{"formula": "IrCu7 intermetallic", "sg": "Fm-3m", "case": "Ag on the Cu site (next to 10 Cu and 2 Ir), 1 in every 28 substituted", "xc": "DFT-PBEsol", "density of electronic states g(E) within roughly 0.4 eV on either side of the Fermi level [states/eV per atom]": 0.509}